Calculated properties

At the hybrid DFT (HSE06) level, hexagonal Ag3Pt2La [P6/mmm] shows a ΔHf of -0.5 eV/atom. According to PET-OMat-S (machine-learned potential), orthorhombic InPt2Cd [Pmm2] has a ΔHf of -0.4 eV/atom. According to DFT (r2SCAN), monoclinic ZrHf2S2Se4 [C2/m] (remark: doubtful: it includes the strain energy of another functional's geometry) has a ΔHf of -1.7 eV/atom. According to DFT-PBEsol, trigonal AlYSc2N4 [P3m1] has a ΔHf of -1.6 eV/atom. According to DFT-PBEsol, half-Heusler IrNbGe [F-43m] has a ΔHf of -0.6 eV/atom. At the hybrid DFT (HSE06) level, SrMgGa3 [I-4m2] shows a ΔHf of -0.4 eV/atom. According to DFT (r2SCAN), tetragonal SnAlAgSe4 [I-4] has a ΔHf of -0.6 eV/atom. According to WC, orthorhombic AlPd2Sr [Pmmn] (remark: doubtful: it includes the strain energy of another functional's geometry) has a ΔHf of -0.8 eV/atom. At the DFT-PBEsol level, hexagonal NiCo2Mo3 [P-6m2] shows a ΔHf of 0.2 eV/atom. According to AM05, tetragonal HfTiSb [I4mm] (remark: doubtful: it includes the strain energy of another functional's geometry) has a ΔHf of -0.5 eV/atom. At the DFT (LDA) level, orthorhombic AgBaO2 [Cmcm] (remark: doubtful: it includes the strain energy of another functional's geometry) shows a ΔHf of -1.6 eV/atom. At the DFT (r2SCAN) level, VWIrAu [Pmmm] shows a ΔHf of 0.0 eV/atom. At the DFT (r2SCAN) level, orthorhombic Pt3Ag2La [Cmmm] shows a ΔHf of -0.6 eV/atom. According to optB88-vdW, orthorhombic InB3P2As2 [Amm2] has a ΔHf of 0.2 eV/atom. According to DFT-PBEsol, Li2LaAgI6 [P-3m1] has a ΔHf of -1.2 eV/atom. According to hybrid DFT (HSE06), trigonal Zn2AgAu2Ca [P-3m1] (remark: doubtful: it includes the strain energy of another functional's geometry) has a ΔHf of -0.4 eV/atom. According to PET-OMAD-S (machine-learned potential), orthorhombic In2Mg [Cmmm] has a ΔHf of 0.0 eV/atom. At the r2SCAN+SOC level, tetragonal BeHgC4N4S4 [I-4] shows a ΔHf of -0.1 eV/atom. At the DFT-PBEsol level, monoclinic Cd2Si2Bi3Sb [C2] shows a ΔHf of 0.2 eV/atom. According to hybrid DFT (HSE06), BaGe2 [R-3m] (remark: doubtful: it includes the strain energy of another functional's geometry) has a ΔHf of -0.4 eV/atom. At the RPA@r2SCAN level, 1T-ZrSe2 shows a ΔHf of -1.5 eV/atom. According to DFT (r2SCAN), Cd3Hg2STe4 [R3m] has a ΔHf of -0.4 eV/atom. According to DFT (r2SCAN), monoclinic ZrHfCa2O6 [C2/m] has a ΔHf of -3.6 eV/atom. At the DFT (r2SCAN) level, cubic PdCuAs [F-43m] shows a ΔHf of -0.1 eV/atom. At the PBEsol+D3(BJ) level, In2Al2GaP4As [Imm2] (remark: doubtful: it includes the strain energy of another functional's geometry) shows a ΔHf of -0.3 eV/atom. According to optB88-vdW, LuAgSSe [R-3m] has a ΔHf of -1.3 eV/atom. At the PET-OMat-S (machine-learned potential) level, hexagonal AlTa2B [P63/mmc] shows a ΔHf of -0.5 eV/atom. At the hybrid DFT (HSE06) level, HfAuAl [P-6m2] shows a ΔHf of -0.6 eV/atom. According to LAK, LaClBrI [R3m] (remark: doubtful: it includes the strain energy of another functional's geometry) has a ΔHf of -2.3 eV/atom. According to hybrid DFT (HSE06), Y2AgO2 [I4/mmm] has a ΔHf of -2.6 eV/atom. At the SCAN+rVV10 level, tetragonal CuSc2Mg [P4/mmm] shows a ΔHf of -0.2 eV/atom. According to hybrid DFT (HSE06), hexagonal MoVSe4 [P-6m2] (remark: doubtful: it includes the strain energy of another functional's geometry) has a ΔHf of -0.8 eV/atom.